Computed values

crystal  symmetry  system  functional  remark  calculated Eg^dir [eV]  experiment
tetragonal BaTiO3  P4mm  +1.8% shear strain between [110] and [001]  PBEsol  doubtful: the cells may differ in a second way, such as a distortion that only some of them made, so their differences needn't come from the stated change  2.518  unstrained BaTiO3 (tetragonal, P4mm): smallest direct gap 3.13 eV (single crystal, 298 K, from k^2 extrapolation, optical absorption edge)